Simulation summary

| crystal | symmetry | system | method | remark | result |
|---|---|---|---|---|---|
| LaPd2Ga | R-3m | - | WC | doubtful: it includes the strain energy of another functional's geometry | E$_{f}$ -0.8 eV per atom |
| chalcopyrite CdSiAs$_{2}$ | #122 | S at the As position, 1 out of 16 | r²SCAN | - | ΔE$_{sub}$ 0.5 eV |
| Ga$_{2}$Al$_{2}$BAs$_{5}$ | #160 | (11$\bar{2}$0) face, 7.8 Å thick layer | GGA-PBEsol | - | specific surface energy 0.6 J m-2 |
| RbCrSe$_{2}$ | #164 | (11$\bar{2}$0) face, 3.8 Å thick layer | PBEsol+DMFT | - | maximum PM-phase persistent d-shell moment 3.127 μ_B; instantaneous d-shell moment (maximum over sites) 3.389 μ_B |
| beta-Cr2N | P-31m | Al substituting for Cr, 1 in 18 | r²SCAN+rVV10 | - | N(E) within ~0.4 eV of E$_{F}$ 0.961 states/eV per atom |
| CsNa$_{5}$As$_{2}$ | #156 | - | HSE | - | onset energy of strong light absorption (abs. coeff. 10/μm) 1.814 eV; reflectivity at 589 nm 28.89 %; index of refraction at 589 nm 3.086; k at 589 nm 0.814; index of refraction at 193 nm 0.856; k at 193 nm 1.379 |
| BeCu$_{2}$Br$_{4}$ | #121 | - | HSE | - | conduction-band effective mass 0.29 m_e |
| YNb2Al4 | I4/mmm | neutral Al-on-Nb antisite, 28-atom cell | HISS | doubtful: the average over energy may be far from the value at the Fermi level itself, and can even change the other way | N(E) within ~0.4 eV of E$_{F}$ 0.402 states/eV per atom |
| HfTiTa$_{2}$Ge$_{2}$ | #107 | (100) face, 5.7 Å thick layer | PET-OMat-S (machine-learned potential) | - | specific surface energy 2.1 J m-2 |
| FrAgSnCl2F4 | C2 | - | r²SCAN+SOC | - | conduction-band effective mass 0.61 m_e |
| Ba$_{7}$Tl$_{12}$Zn$_{2}$S$_{14}$ | #1 | dopants on nearby sites | HISS | - | calculated width of the largest electronic gap close to E$_{F}$ 2.269 eV; calculated energy of the lowest unoccupied state relative to the highest occupied state 2.269 eV |
| Ti$_{6}$Co$_{5}$ | #65 | neutral interstitial H atom, Ti-rich case, periodic cell with 33 atoms | GGA-PBEsol | - | energy of formation -0.5 eV |
| Pt$_{5}$SnSb | #123 | neutral vacancy on the Sb sublattice, supercell size: 28 atoms | BEEF-vdW | doubtful: the average over energy may be far from the value at the Fermi level itself, and can even change the other way | N(E) within ~0.4 eV of E$_{F}$ 0.392 states/eV per atom |
| TaPtSe$_{3}$Te | #8 | 2D sheet, layer count 3 | rVV10 | - | N(E) within ~0.2 eV of E$_{F}$ 0.606 states/eV per atom |
| Mg$_{6}$Rh$_{2}$Pd | #164 | Ag at the Mg position (next to 3 Mg, 1 Pd and 3 Rh), 1 out of 24 | GGA-PBEsol | - | N(E) within ~0.4 eV of E$_{F}$ 0.322 states/eV per atom |
| Nb$_{2}$Co$_{7}$ | #12 | (001) face, 17.5 Å thick layer | GGA-PBEsol | - | work function Φ 5.0 eV |
| Ca$_{3}$Cu$_{4}$Ga$_{4}$ | #217 | - | MACE-MPA-0 (machine-learned potential) | - | E$_{f}$ -0.3 eV per atom |
| TiNb$_{3}$S$_{8}$ | #164 | - | GFN1-xTB (tight binding) | doubtful: it relaxed to a cell whose proportions differ from the given one's by over 8% | N(E) within ~0.4 eV of E$_{F}$ 1.009 states/eV per atom; Hill shear modulus 29.53 GPa; polycrystalline Young's modulus (Hill) 76.39 GPa; C$_{11}$ 104.7 GPa; C$_{12}$ 25.54 GPa; C$_{13}$ 36.57 GPa |
| HgCoC$_{4}$N$_{4}$Se$_{4}$ | #82 | - | Hartree-Fock | - | largest local spin magnetic moment μ$_{spin}$ 2.835 μ_B |
| Hf$_{2}$NiAsP | #194 | - | optB88-vdW | - | N(E) within ~0.4 eV of E$_{F}$ 0.271 states/eV per atom |
| YAuCuSi$_{2}$ | #119 | (100) face, 8.1 Å thick layer | GGA-PBEsol | - | work function Φ 4.2 eV |
| AlSbO$_{4}$ | #12 | - | optB88-vdW | - | E$_{f}$ -2.0 eV per atom |
| Ta$_{5}$MoN$_{6}$ | #174 | neutral Mo antisite on the Ta site (site 3 of 4), supercell size: 36 atoms | GGA-PBEsol | - | N(E) within ~0.4 eV of E$_{F}$ 0.339 states/eV per atom |
| TaWMo2N4 | C2 | neutral N interstitial, 24-atom cell, from the pure elements | SOGGA | doubtful: it includes the strain energy of another functional's geometry | energy of formation 2.3 eV |
| Ba$_{4}$Cu$_{2}$Au | #12 | - | r²SCAN | - | bulk modulus B 19 GPa |
| Cs$_{2}$AsP$_{2}$ | #12 | - | PBE0 | - | calculated energy gap 2.0 eV |
| MnSi$_{2}$ | #139 | - | HSE | - | calculated energy gap 0.0 eV |
| Rh$_{8}$Sn | #139 | - | GGA-PBEsol | - | C$_{33}$ 389.3 GPa; C$_{44}$ 145.1 GPa; ν (Hill average) 0.305; polycrystalline longitudinal elastic wave velocity v$_{l}$ 5.837 km/s; polycrystalline shear wave velocity 3.092 km/s; θ$_{D}$ from elastic constants 425.5 K |
| Y$_{2}$Sc$_{2}$Ge$_{2}$N | #139 | neutral interstitial C atom, 35-site supercell, all Δμ = 0 relative to the elemental phases | vdW-DF-cx | doubtful: it includes the strain energy of another functional's geometry | energy of formation 1.0 eV |
| Ti$_{2}$WNi | #225 | Zr at the Ti position, 1 out of 16 | HSE | - | ΔE$_{sub}$ 0.6 eV |
| RbFeO$_{6}$I | #149 | (11$\bar{2}$0) face, 10.1 Å thick layer | r²SCAN+rVV10 | doubtful: it includes the strain energy of another functional's geometry | specific surface energy 1.0 J m-2 |
| Mo$_{2}$VO$_{6}$ | #136 | neutral vacancy on the Mo sublattice, supercell size: 36 atoms | r²SCAN | - | N(E) within ~0.4 eV of E$_{F}$ 0.295 states/eV per atom; spin polarization ratio near the Fermi energy 28.13 %; total spin moment per cell 4.854 μ_B; largest local spin magnetic moment μ$_{spin}$ 1.301 μ_B |